DFT results

- Pd_3 on F-terminated TiN(111), F filling every site of the next N layer: r2SCAN+rVV10 (remark: an idealized termination; this method missed its lab check; reactions weren't searched for, so a lower one may exist) energy difference E(surface bonds broken) − E(lowest intact form) -1.26 eV
- Co_4 on low-temperature (α) cristobalite SiO$_2$(101), 4.9 Cl·nm⁻²: r2SCAN+rVV10 (remark: this method missed its lab check; reactions weren't searched for, so a lower one may exist) energy difference E(surface bonds broken) − E(lowest intact form) -3.66 eV
- cluster of 5 Mo atoms on Si(111) with each top Si atom bonded to one CH$_3$: r2SCAN+rVV10 (remark: this method missed its lab check; reactions weren't searched for, so a lower one may exist) energy difference E(surface bonds broken) − E(lowest intact form) -5.58 eV
- Mo_6 cluster on the clean IrO$_2$(110) surface: r2SCAN+rVV10 (remark: the thin slab distorts; this method missed its lab check; reactions weren't searched for, so a lower one may exist) energy difference E(surface bonds broken) − E(lowest intact form) -1.63 eV
- Re_5 cluster on monolayer MoTe$_2$: r2SCAN+rVV10 (remark: this method missed its lab check; reactions weren't searched for, so a lower one may exist) energy difference E(surface bonds broken) − E(lowest intact form) -10.27 eV
- supported Fe2 cluster on the bare (10$\bar{1}$0) facet of ZnO in the wurtzite (B4) structure: r2SCAN+rVV10 (remark: this method missed its lab check; reactions weren't searched for, so a lower one may exist) energy difference E(surface bonds broken) − E(lowest intact form) -0.57 eV